compound, space group, theory, result
La6In2AlGe, F222, DFT (r2SCAN), crystallographic density Dx 6.319 g/cc; avg. NN distance rNN 3.144 Å; cell parameter a 7.338 Å; unit-cell parameter b 9.752 Å; cell parameter along the c axis 17.08 Å; mean bond length between the Al site and its 8 nearest neighbours 3.226 Å
CaSnSeO6, P312, DFT (r2SCAN), crystallographic density Dx 4.858 g/cc; avg. NN distance rNN 1.906 Å; cell parameter a 5.129 Å; cell parameter along the c axis 5.008 Å; mean bond length between the Sn site and its 6 nearest neighbours 2.059 Å
W2Sn3S2Se8, "P3m1, trigonal", r2SCAN+rVV10, crystallographic density Dx 6.693 g/cc; avg. NN distance rNN 2.606 Å; cell parameter a 3.635 Å; cell parameter along the c axis 30.77 Å; mean bond length between the W site and its 6 nearest neighbours 2.563 Å
Ta4ZnPbC2, P-6m2, DFT (r2SCAN), crystallographic density Dx 13.86 g/cc; avg. NN distance rNN 2.372 Å; cell parameter a 3.186 Å; cell parameter along the c axis 13.91 Å; mean bond length between the Pb site and its 12 nearest neighbours 3.119 Å
CoNiSi2, "P21, monoclinic", DFT (r2SCAN), crystallographic density Dx 6.706 g/cc; avg. NN distance rNN 2.312 Å; cell parameter a 4.411 Å; unit-cell parameter b 4.416 Å; cell parameter along the c axis 4.419 Å; lattice parameter β (conventional cell) 90.25 °
CoNi2Li, "P4/mmm, tetragonal", DFT (PBEsol), crystallographic density Dx 6.988 g/cc; avg. NN distance rNN 2.423 Å; cell parameter a 2.456 Å; cell parameter along the c axis 7.222 Å
KInBa2Br6, "R3, rhombohedral", hybrid DFT (HSE06), crystallographic density Dx 3.468 g/cc; avg. NN distance rNN 3.232 Å; cell parameter a 8.340 Å; cell parameter along the c axis 21.65 Å; mean bond length between the In site and its 6 nearest neighbours 3.358 Å
ordered Mg0.5Cd0.5S, "Amm2, orthorhombic", hybrid DFT (HSE06), crystallographic density Dx 3.237 g/cc; avg. NN distance rNN 2.465 Å; cell parameter a 4.321 Å; unit-cell parameter b 8.726 Å; cell parameter along the c axis 10.93 Å; mean bond length between the S site and its 4 nearest neighbours 2.520 Å
Li2ZnSiTe4, "P1, triclinic", DFT (PBEsol), crystallographic density Dx 4.578 g/cc; avg. NN distance rNN 2.575 Å; cell parameter a 7.154 Å; unit-cell parameter b 7.204 Å; cell parameter along the c axis 9.267 Å; mean bond length between the Zn site and its 3 nearest neighbours 2.640 Å
La2FeNiO6, "R-3, rhombohedral", DFT (r2SCAN), crystallographic density Dx 7.103 g/cc; avg. NN distance rNN 2.014 Å; cell parameter a 5.484 Å; cell parameter along the c axis 13.15 Å; mean bond length between the Fe site and its 6 nearest neighbours 1.898 Å
Sr2ZrPt3Sb4, "P-4m2, tetragonal", DFT (PBEsol), crystallographic density Dx 9.338 g/cc; avg. NN distance rNN 2.856 Å; cell parameter a 4.568 Å; cell parameter along the c axis 11.41 Å; mean radius of the first coordination shell around the platinum site 2.718 Å
Mn2Pb3Se3Te2, "R-3m, rhombohedral", DFT (r2SCAN), crystallographic density Dx 7.380 g/cc; avg. NN distance rNN 2.986 Å; cell parameter a 4.234 Å; cell parameter along the c axis 53.21 Å; mean bond length between the Mn site and its 6 nearest neighbours 2.834 Å